{"formula": "baddeleyite-type hafnium oxide", "case": "Nb_{Hf}-N_{i} complex, net charge 0, at the O lattice position having 3 Hf atoms 2.04 to 2.14 Å away", "xc": "DFT (r2SCAN)", "QTAIM charge of a single O atom 3.7 Å away from the defect centre [e]": -1.28, "QTAIM charge of a single O atom 4.8 Å away from the defect centre [e]": -1.35, "QTAIM charge of a single O atom 5.7 Å away from the defect centre [e]": -1.28}
{"formula": "(101)-oriented α-cristobalite SiO2 with a single-silanol surface concentration of 4.9 × 10¹⁴ cm⁻²", "case": "O atom (in Cl2HO3Si; bonded to H and O; accepting an H bond from O, donating an H bond to O) of the adsorbed product of the step O-SiHCl2* + O3 → O-SiCl2(OOOH)* (earlier: SiHCl3 binds at O-H and loses Cl as HCl), surface concentration Γ = 0.61 nm⁻²", "xc": "r2SCAN on r2SCAN+rVV10 geometries", "remark": "the product may have lower forms; less sure, as electrons probably drifted into a level that the hole pulls down", "Q_Bader of O (final state, incl. core-hole charge) [e]": -0.37, "ΔN_Bader of the adsorbate (core-hole state minus ground state, overestimates charge transfer)": 0.10}
{"formula": "hydroxylated hexagonal La2O3(0001), with 10.0 OH per nm²", "case": "O atom (bonded to H and C, and to La of the surface; donating an H bond to O) of intact adsorbed hexafluoroacetylacetone (enol), coverage 0.83 per nm²", "xc": "r2SCAN on r2SCAN+rVV10 geometries", "remark": "one of several forms of this termination; the surface is metastable, as it has a lower form; a bond of the surface opens", "Bader effective charge of oxygen in the ground state [e]": -1.25}
{"formula": "bixbyite yttrium oxide", "case": "Ge_{Y}-Zr_{Y} complex, charge -2, on the Y site with 6 O at 2.25 to 2.33 Å and the Y site with 6 O at 2.28 Å, atom: O with 1 Zr at 1.97 Å and 2 Y at 2.21 to 2.32 Å, 2.0 Å from the defect", "xc": "DFT (r2SCAN)", "ground-state partial charge on oxygen from Bader analysis [e]": -1.36, "Δq_Bader(O) relative to the pristine bulk [e]": 0.11}